First-principles data

At the r²SCAN level, orthorhombic Co3Nb2Ru3 (Pmmm) (remark: metallic, and in good metals electrons carry most of the heat) shows a K/G of 1.88, a longitudinal sound velocity vL of 6.03 km/s, a shear wave velocity of 3.36 km/s, an average elastic wave velocity vm of 3.75 km/s, a Debye temperature θD of 468 K and a minimum lattice thermal conductivity of 1.3 W/mK. At the r²SCAN level, cubic AlCr2Se4 (Fd-3m) (remark: metallic, and in good metals electrons carry most of the heat) shows a K/G of 2.70, a longitudinal sound velocity vL of 4.76 km/s, a shear wave velocity of 2.37 km/s, an average elastic wave velocity vm of 2.66 km/s, a Debye temperature θD of 285 K and a minimum lattice thermal conductivity of 0.69 W/mK. According to r²SCAN, orthorhombic B2Li2S5 (Cmcm) has a K/G of 2.20, a longitudinal sound velocity vL of 4.27 km/s, a shear wave velocity of 2.27 km/s, an average elastic wave velocity vm of 2.54 km/s, a Debye temperature θD of 279 K and a minimum lattice thermal conductivity of 0.67 W/mK. At the r2SCAN+rVV10 level, trigonal MnTe3Zn2 (P3m1) shows a K/G of 2.51, a longitudinal sound velocity vL of 3.70 km/s, a shear wave velocity of 1.89 km/s, an average elastic wave velocity vm of 2.11 km/s, a Debye temperature θD of 205 K and a minimum lattice thermal conductivity of 0.44 W/mK.